First-principles data

crystal  system  functional  remark  ΔE_f(added N), N₂ reference at 0 K, uncorrected [eV]
a shorted capacitor of wurtzite Al0.67Sc0.33N (0001) between Pt(111) electrodes  8 cation planes thick, ordered alloy with zigzag chains of the rarer cation, fcc Pt strained to fit the film, abrupt single-domain model, polarized from bottom to top, with one added N atom in the layer of cation plane 3 from the bottom, one per 55 Å², neutral cell  PBEsol with a finer k-mesh on r2SCAN+rVV10 geometries  not checked against measurements  2.76
capacitor at V = 0 (film: wurtzite Al₀.₆₇Sc₀.₃₃N (0001), both electrodes: TiN (111) with Ti termination)  8 cation planes thick, ordered alloy with zigzag chains of the rarer cation, rock-salt TiN strained to fit the film, abrupt single-domain model, polarized from bottom to top, with one added N atom in the layer of cation plane 4 from the bottom, one per 55 Å², neutral cell  PBEsol with a finer k-mesh on r2SCAN+rVV10 geometries  not checked against measurements; the electrode is strained by up to 5.6%  2.30